- IrMg$_{2}$Sn$_{2}$ (space group C2/m, no. 12), 193Ir Mössbauer parameters: r2SCAN meta-GGA isomer shift at Ir nuclei with respect to a metallic Ir absorber 0.19 mm/s